Simulation summary

- lithium tetrafluoroaurate in C2/m: DD-r2SCANH with spin-orbit coupling calculated E_gap 6.80 eV
- Cs3HS2O8 in C2/m: r²SCAN calculated E_gap 6.19 eV